* Mg₆Bi₃Sb [Cmc2₁]: r²SCAN+rVV10 n(Sb 5p) per atom summed over filled states 4.9, band center ε_5p − E_VBM of occupied Sb states -1.80 eV
* RhGa4Al [I4/mcm]: r2SCAN meta-GGA n(Rh 4d) per atom summed over filled states 8.4, centre of gravity of the occupied Rh 4d states with respect to the Fermi energy -3.27 eV, n(Ga 4s) per atom summed over filled states 1.1, centre of gravity of the occupied Ga 4s states with respect to the Fermi energy -6.19 eV, n(Ga 4p) per atom summed over filled states 2.0, centre of gravity of the occupied Ga 4p states with respect to the Fermi energy -3.81 eV
* K₃Ac₂PuS₆ [C2/m]: r²SCAN+rVV10 n(K 3p) per atom summed over filled states 6.0, band center ε_3p − E_VBM of occupied K states -13.83 eV, n(Ac 6d) per atom summed over filled states 1.8, n(Ac 5f) per atom summed over filled states 0.5, band center ε_5f − E_VBM of occupied Ac states -3.03 eV, n(Pu 6d) per atom summed over filled states 2.0
* Ti₂Pt₄Cu₃ [C2/m]: r2SCAN meta-GGA n(Ti 3d) per atom summed over filled states 2.8, centre of gravity of the occupied Ti 3d states with respect to the Fermi energy -2.66 eV, n(Pt 5d) per atom summed over filled states 9.0, centre of gravity of the occupied Pt 5d states with respect to the Fermi energy -3.82 eV, n(Cu 3d) per atom summed over filled states 9.7, centre of gravity of the occupied Cu 3d states with respect to the Fermi energy -2.88 eV
* Cs2KLuF6 [I4/m]: r2SCAN meta-GGA n(Lu 4f) per atom summed over filled states 14, band center ε_4f − E_VBM of occupied Lu states -0.26 eV, n(F 2p) per atom summed over filled states 5.7, band center ε_2p − E_VBM of occupied F states -1.87 eV
* MnTiTe3 [R-3]: r²SCAN+rVV10 n(Te 5p) per atom summed over filled states 4.6, centre of gravity of the occupied Te 5p states with respect to the Fermi energy -3.13 eV
* NiPdP [P4/nmm]: r2SCAN meta-GGA n(Ni 3d) per atom summed over filled states 8.8, centre of gravity of the occupied Ni 3d states with respect to the Fermi energy -2.94 eV, n(Pd 4d) per atom summed over filled states 9.1, centre of gravity of the occupied Pd 4d states with respect to the Fermi energy -3.79 eV, n(P 3p) per atom summed over filled states 3.7, centre of gravity of the occupied P 3p states with respect to the Fermi energy -5.77 eV
* ZrPt₂Zn₂ [I4/mmm]: r2SCAN meta-GGA n(Zr 4d) per atom summed over filled states 2.9, centre of gravity of the occupied Zr 4d states with respect to the Fermi energy -3.15 eV, n(Pt 5d) per atom summed over filled states 9.1, centre of gravity of the occupied Pt 5d states with respect to the Fermi energy -3.77 eV, n(Zn 3d) per atom summed over filled states 10, centre of gravity of the occupied Zn 3d states with respect to the Fermi energy -7.60 eV
* C3H5CuIN3S [P21/c]: r²SCAN+rVV10 n(H 1s) per atom summed over filled states 0.6, band center ε_1s − E_VBM of occupied H states -7.37 eV, n(S 3p) per atom summed over filled states 4.4, band center ε_3p − E_VBM of occupied S states -3.71 eV, n(I 5p) per atom summed over filled states 5.6, band center ε_5p − E_VBM of occupied I states -2.36 eV
* YCuSn₃ [Pbcm]: r2SCAN meta-GGA n(Y 4d) per atom summed over filled states 2.3, centre of gravity of the occupied Y 4d states with respect to the Fermi energy -2.11 eV, n(Cu 3d) per atom summed over filled states 9.7, centre of gravity of the occupied Cu 3d states with respect to the Fermi energy -3.51 eV, n(Sn 5s) per atom summed over filled states 1.5, centre of gravity of the occupied Sn 5s states with respect to the Fermi energy -7.10 eV
* ZrCoSn [F-43m]: r2SCAN meta-GGA n(Zr 4d) per atom summed over filled states 3.1, centre of gravity of the occupied Zr 4d states with respect to the Fermi energy -1.84 eV, n(Co 3d) per atom summed over filled states 7.8, centre of gravity of the occupied Co 3d states with respect to the Fermi energy -1.97 eV, n(Sn 5s) per atom summed over filled states 1.4, centre of gravity of the occupied Sn 5s states with respect to the Fermi energy -7.75 eV
* ScZrCo₄ [F-43m]: r2SCAN meta-GGA n(Sc 3d) per atom summed over filled states 1.9, centre of gravity of the occupied Sc 3d states with respect to the Fermi energy -2.30 eV, n(Zr 4d) per atom summed over filled states 3.2, centre of gravity of the occupied Zr 4d states with respect to the Fermi energy -2.59 eV, n(Co 3d) per atom summed over filled states 7.8, centre of gravity of the occupied Co 3d states with respect to the Fermi energy -2.41 eV
* MgMn₂(PO₄)₂F₂ [P1]: r²SCAN+U n(F 2p) per atom summed over filled states 5.7, band center ε_2p − E_VBM of occupied F states -4.28 eV
* ordered GeSe₀.₅S₀.₅ [Pmc2₁]: r²SCAN+rVV10 n(Ge 4s) per atom summed over filled states 1.8, band center ε_4s − E_VBM of occupied Ge states -6.80 eV, n(Ge 4p) per atom summed over filled states 2.0, n(Se 4p) per atom summed over filled states 4.3, band center ε_4p − E_VBM of occupied Se states -3.14 eV, n(S 3p) per atom summed over filled states 4.4
* Pd₂PtGe [Fmmm]: r2SCAN meta-GGA n(Ge 4p) per atom summed over filled states 2.5, centre of gravity of the occupied Ge 4p states with respect to the Fermi energy -4.89 eV
* CaBiVO₅ [P-1]: r2SCAN meta-GGA n(Bi 6s) per atom summed over filled states 1.7, band center ε_6s − E_VBM of occupied Bi states -7.86 eV, n(Bi 6p) per atom summed over filled states 1.3, band center ε_6p − E_VBM of occupied Bi states -3.39 eV, n(V 3d) per atom summed over filled states 3.0, band center ε_3d − E_VBM of occupied V states -3.48 eV
* Sc₃Cu₆Ga₅ [Immm]: r2SCAN meta-GGA n(Ga 4p) per atom summed over filled states 2.7, centre of gravity of the occupied Ga 4p states with respect to the Fermi energy -3.08 eV
* CsAu(SeO4)2 [C2/m]: r2SCAN meta-GGA n(O 2p) per atom summed over filled states 4.8, band center ε_2p − E_VBM of occupied O states -2.49 eV
* VW₄Al [C2/m]: r2SCAN meta-GGA n(V 3d) per atom summed over filled states 3.9, centre of gravity of the occupied V 3d states with respect to the Fermi energy -1.82 eV, n(W 5d) per atom summed over filled states 5.0, centre of gravity of the occupied W 5d states with respect to the Fermi energy -2.73 eV, n(Al 3p) per atom summed over filled states 2.5, centre of gravity of the occupied Al 3p states with respect to the Fermi energy -3.53 eV
* Zr₄SiC₂S [P-6m2]: r2SCAN meta-GGA n(S 3p) per atom summed over filled states 4.6, centre of gravity of the occupied S 3p states with respect to the Fermi energy -5.17 eV
* Ba₂EuNpO₆ [P-1]: r²SCAN+U n(Np 6d) per atom summed over filled states 1.6, centre of gravity of the occupied Np 6d states with respect to the Fermi energy -4.96 eV, n(Np 5f) per atom summed over filled states 3.6, centre of gravity of the occupied Np 5f states with respect to the Fermi energy -3.09 eV, n(O 2p) per atom summed over filled states 4.8, centre of gravity of the occupied O 2p states with respect to the Fermi energy -3.93 eV
* TiTeS [P2₁/m]: r²SCAN+rVV10 n(Ti 3d) per atom summed over filled states 2.7, centre of gravity of the occupied Ti 3d states with respect to the Fermi energy -2.97 eV, n(Te 5s) per atom summed over filled states 1.8, centre of gravity of the occupied Te 5s states with respect to the Fermi energy -11.02 eV, n(Te 5p) per atom summed over filled states 4.3, centre of gravity of the occupied Te 5p states with respect to the Fermi energy -2.51 eV
* FrRb₂Ag₃As₂ [R-3m]: r²SCAN+rVV10 n(Rb 4p) per atom summed over filled states 6.0, band center ε_4p − E_VBM of occupied Rb states -11.61 eV, n(Ag 4d) per atom summed over filled states 9.8, band center ε_4d − E_VBM of occupied Ag states -3.87 eV, n(As 4s) per atom summed over filled states 1.8, band center ε_4s − E_VBM of occupied As states -9.65 eV
* YSbO4 [I41/a]: r2SCAN meta-GGA n(Y 4d) per atom summed over filled states 1.1, band center ε_4d − E_VBM of occupied Y states -2.54 eV, n(Sb 5s) per atom summed over filled states 0.7, band center ε_5s − E_VBM of occupied Sb states -7.11 eV, n(Sb 5p) per atom summed over filled states 1.1, band center ε_5p − E_VBM of occupied Sb states -3.90 eV
* LiLaTe [P-6m2]: r²SCAN+rVV10 n(Te 5p) per atom summed over filled states 4.5, centre of gravity of the occupied Te 5p states with respect to the Fermi energy -4.61 eV
* C₁₀H₁₄N₂O₆ [C2]: r²SCAN+rVV10 n(N 2p) per atom summed over filled states 3.2, band center ε_2p − E_VBM of occupied N states -5.60 eV
* Y₂ScRhAl₃Ge₂ [Amm2]: r2SCAN meta-GGA n(Y 4d) per atom summed over filled states 2.2, centre of gravity of the occupied Y 4d states with respect to the Fermi energy -2.79 eV, n(Sc 3d) per atom summed over filled states 1.8, centre of gravity of the occupied Sc 3d states with respect to the Fermi energy -2.23 eV, n(Rh 4d) per atom summed over filled states 8.4, centre of gravity of the occupied Rh 4d states with respect to the Fermi energy -3.15 eV
* PrAu₂Si₂ [I4/mmm]: r2SCAN meta-GGA n(Pr 5d) per atom summed over filled states 2.3, centre of gravity of the occupied Pr 5d states with respect to the Fermi energy -2.94 eV, n(Au 5d) per atom summed over filled states 9.6, centre of gravity of the occupied Au 5d states with respect to the Fermi energy -5.67 eV, n(Si 3p) per atom summed over filled states 3.1, centre of gravity of the occupied Si 3p states with respect to the Fermi energy -4.08 eV
* ordered Ba₀.₅Ca₀.₅Ge [Pnma]: r2SCAN meta-GGA n(Ba 5p) per atom summed over filled states 6.0, centre of gravity of the occupied Ba 5p states with respect to the Fermi energy -13.97 eV, n(Ge 4s) per atom summed over filled states 1.6, centre of gravity of the occupied Ge 4s states with respect to the Fermi energy -8.28 eV, n(Ge 4p) per atom summed over filled states 3.5, centre of gravity of the occupied Ge 4p states with respect to the Fermi energy -2.20 eV
* Cs2CdZn3F12 [R-3m]: r2SCAN meta-GGA n(F 2p) per atom summed over filled states 5.7, centre of gravity of the occupied F 2p states with respect to the Fermi energy -2.23 eV
* KNdW2O8 [C2/m]: r2SCAN meta-GGA n(O 2p) per atom summed over filled states 4.8, band center ε_2p − E_VBM of occupied O states -2.07 eV
* Sr₂Bi [I4/mmm]: r²SCAN+rVV10 n(Bi 6s) per atom summed over filled states 1.8, centre of gravity of the occupied Bi 6s states with respect to the Fermi energy -10.82 eV, n(Bi 6p) per atom summed over filled states 4.9, centre of gravity of the occupied Bi 6p states with respect to the Fermi energy -2.29 eV